{"formula": "La2Ru2Al", "sg": "Immm", "xc": "DFT-r2SCAN", "ΔH_f [eV per atom]": -0.40}